GAM run on AuCl3 in P21/c finished: calculated direct band gap = 1.432 eV
DFT (PBEsol) run on Sr4Te3 in R-3m finished: B0 = 27 GPa
DFT (r2SCAN) run on Zn2Pb2SbPAs2 in P1 finished: density ρ = 6.421 g/cm3, ⟨dNN⟩ = 2.516 angstrom, cell length a = 5.997 angstrom, length of lattice vector b = 6.016 angstrom, unit-cell parameter c = 12.15 angstrom, average distance from the Zn site to its 4 nearest neighbors = 2.493 angstrom
DFT (r2SCAN) run on In2Ni3As in R-3m finished: density ρ = 9.067 g/cm3, ⟨dNN⟩ = 2.495 angstrom, cell length a = 5.268 angstrom, average distance from the In site to its 16 nearest neighbors = 2.974 angstrom
DFT (PBEsol) run on Mg3HgN2O in P4/mmm finished: volume = 11.8 A^3/atom
WC run on BaTeCl6 in C2 (remark: doubtful) finished: volume = 28.0 A^3/atom
PBEsol+DMFT run on Co2PtCu2 in R-3m, constrained to the Co2NiCu2 lattice finished: largest long-lived d-shell local moment in the paramagnetic state = 0.810 μ_B, largest unscreened (instantaneous) d-shell local moment = 1.599 μ_B, m*/m_band = 2.102
DFT (LDA) run on PdPt2Si4 in R-3m finished: average DOS within approximately ±0.2 eV of the Fermi level = 0.340 states/eV per atom
DFT (r2SCAN) run on Pb4Sn2S3Se3 in Cm, -1.5% biaxial strain in the (100) plane, other dimensions held finished: strain energy Es = 3.336 meV per atom, mean in-plane stress (negative in compression) = -1.272 GPa
PBEsol+DMFT run on RuPt in Pm-3m finished: largest long-lived d-shell local moment in the paramagnetic state = 0.397 μ_B, largest unscreened (instantaneous) d-shell local moment = 1.667 μ_B, m*/m_band = 1.317
BLYP run on Ni3In in P63/mmc, P = 16 GPa finished: average DOS within approximately ±0.2 eV of the Fermi level = 1.071 states/eV per atom, spin polarisation near the Fermi level = -36.31 %, maximum local spin moment = 0.150 μ_B
MACE-MPA-0+D3(BJ) (machine-learned potential) run on COSe in R3m finished: elastic constant C11 = 10.46 GPa, elastic constant C12 = 8.22 GPa, elastic constant C13 = 5.16 GPa, elastic constant C33 = 21.48 GPa, elastic constant C44 = 1.61 GPa